Calculated properties

r2SCAN meta-GGA predicts that FeB-type TiSi (uniaxial strain ∥ [010]: +1.5%) has a lowest optical phonon at the zone centre (negative if imaginary) of 174.9 cm⁻¹.